Calculated properties

Task: estimate the r2SCAN result for diffusion of the pair of substitutional S and a vacancy on Ni sites along the (110) twin boundary in MnP-type NiSi (remark: not checked against measurements).
Answer: E_segr vs the same defect in bulk NiSi (<0 = bound) -0.86 eV